DFT results

Mo2Tc (I4/mmm) by r2SCAN meta-GGA → V/N 15.2 Å³ per atom
Cu₃VO₆ (Cmc2₁, orthorhombic) by HSE06, on the structure from r²SCAN+U, of the electrons alone, at long wavelengths → birefringence Δn 0.491, refractive index 2.183